Calculated properties

According to VASP (PBE) and PyCCE, the NV⁻ center in diamond with 1.1% ¹³C under (+2, +2, +2)% strain has an isotropic hyperfine coupling of ¹³C at C1 of 86.9 MHz, a nuclear-spin quantum memories per color center of 0.324 and an inhomogeneous spin coherence time of 2.41 µs.